First-principles data

Formula & Space group & Functional & Result & measured \\
\hline
Cu2SiO3 & Cmc21 & r2SCAN shifted to the HSE06 gap & long-wavelength index of refraction 1.96; high-frequency relative permittivity 3.86; refractive index at 589 nm 2.02; long-wavelength birefringence 0.160; refractive-index anisotropy at 589 nm 0.191; Abbe number Vd 22 & - \\
KRhCdH6 & P312, #149 & r2SCAN shifted to the HSE06 gap & long-wavelength index of refraction 1.91; high-frequency relative permittivity 3.66; refractive index at 589 nm 1.97; long-wavelength birefringence 0.169; refractive-index anisotropy at 589 nm 0.197; Abbe number Vd 24 & - \\
Li2TlCrF6 & C2/c & r2SCAN+U shifted to the HSE06 gap & long-wavelength index of refraction 1.62; high-frequency relative permittivity 2.63; refractive index at 589 nm 1.64; long-wavelength birefringence 0.056; refractive-index anisotropy at 589 nm 0.065; Abbe number Vd 41 & - \\
C8H14I2N2 & Cmce, #64 & r2SCAN+rVV10 shifted to the HSE06 gap & long-wavelength index of refraction 1.88; high-frequency relative permittivity 3.55; refractive index at 589 nm 2.07; long-wavelength birefringence 0.223; refractive-index anisotropy at 589 nm 0.266; direct-transition absorption onset at α = 1 × 10⁴ cm⁻¹ 1.76 eV & - \\
La2PdTe3 & Pnma, #62 & r2SCAN+rVV10 shifted to the HSE06 gap & long-wavelength index of refraction 3.57; high-frequency relative permittivity 12.8; refractive index at 589 nm 4.10; long-wavelength birefringence 0.218; refractive-index anisotropy at 589 nm 0.441; direct-transition absorption onset at α = 1 × 10⁴ cm⁻¹ 0.93 eV & - \\
CsBiHg2S4 & I222, #23 & r2SCAN shifted to the HSE06 gap + SOC & long-wavelength index of refraction 2.55; high-frequency relative permittivity 6.50; refractive index at 589 nm 3.11; long-wavelength birefringence 0.442; refractive-index anisotropy at 589 nm 0.686; direct-transition absorption onset at α = 1 × 10⁴ cm⁻¹ 1.85 eV & - \\
YCrIrO6 & P-31c & r2SCAN+U shifted to the HSE06 gap & long-wavelength index of refraction 2.79; high-frequency relative permittivity 7.79; refractive index at 589 nm 0.53; long-wavelength birefringence 0.326; refractive-index anisotropy at 589 nm 0.745; direct-transition absorption onset at α = 1 × 10⁴ cm⁻¹ 1.59 eV & - \\
ordered CeTa0.5Nb0.5N3 & P2_1/c, #14 & r2SCAN shifted to the HSE06 gap & long-wavelength index of refraction 3.84; high-frequency relative permittivity 14.7; refractive index at 589 nm 4.68; long-wavelength birefringence 0.067; refractive-index anisotropy at 589 nm 0.375; direct-transition absorption onset at α = 1 × 10⁴ cm⁻¹ 1.15 eV & - \\
NdAlH6 & R-3m, #166 & r2SCAN shifted to the HSE06 gap & long-wavelength index of refraction 2.34; high-frequency relative permittivity 5.48; refractive index at 589 nm 2.47; long-wavelength birefringence 0.026; refractive-index anisotropy at 589 nm 0.021; Abbe number Vd 14 & - \\
Ca9Ga10Nb2Si6O42 & P1, #1 & r2SCAN shifted to the HSE06 gap & long-wavelength index of refraction 1.83; high-frequency relative permittivity 3.35; refractive index at 589 nm 1.95; long-wavelength birefringence 0.055; refractive-index anisotropy at 589 nm 0.180; direct-transition absorption onset at α = 1 × 10⁴ cm⁻¹ 2.21 eV & - \\
lishizhenite (ZnFe2(SO4)4·14H2O) & - & r2SCAN+U+rVV10 shifted to the HSE06 gap & long-wavelength index of refraction 1.58; high-frequency relative permittivity 2.49; refractive index at 589 nm 1.60; long-wavelength birefringence 0.045; refractive-index anisotropy at 589 nm 0.053; Abbe number Vd 36 & refractive index = 1.578 (lishizhenite, at 589 nm, greatest principal value) \\
potassium hyperoxide (KO2) & C2/c, #15 & r2SCAN shifted to the HSE06 gap & long-wavelength index of refraction 1.48; high-frequency relative permittivity 2.20; refractive index at 589 nm 1.54; long-wavelength birefringence 0.244; refractive-index anisotropy at 589 nm 0.371; direct-transition absorption onset at α = 1 × 10⁴ cm⁻¹ 2.83 eV & KO2 (α, tetragonal, I4/mmm): refractive index = 1.45 \\